Computed values

1. zinc-blende InP (F-43m), N on P's site next to Si on In's site, charge +1, C3v symmetry, local vibrational mode: the 6th highest of 6, 2-fold degenerate, in a phonon gap: r²SCAN kinetic energy distribution (KED) fraction for the Si atom in the defect 0.27, fraction of the mode's kinetic energy on a P atom 2.37 Å from the defect's Si atom (largest fraction among 3 such atoms) 0.12, kinetic energy fraction of the mode localized on the 2nd largest contributor of the 3 P neighbors at 2.37 Å from the defect Si 0.12, kinetic energy distribution (KED) fraction for the N atom in the defect 0.10, fraction of the mode's kinetic energy on a P atom 2.37 Å from the defect's Si atom (3rd largest fraction among 3 such atoms) 0.10
2. hafnium dioxide (Pca21, #29), C-Mg pair (C_{O}–Mg_{Hf}), charge +4, at a 4-fold site of O, C1 symmetry, local vibrational mode: the highest of 4, mainly a stretch of O-C: r²SCAN kinetic energy distribution (KED) fraction for the C atom in the defect 0.71, fraction of the mode's kinetic energy on one O atom 1.27 Å from the defect C atom 0.23, mode kinetic energy fraction on O at 1.30 Å from the defect C atom (higher value of 2 such neighbors) 0.03, fraction of the mode's kinetic energy on an O atom 1.30 Å from the defect's C (smaller fraction of 2 such atoms) 0.02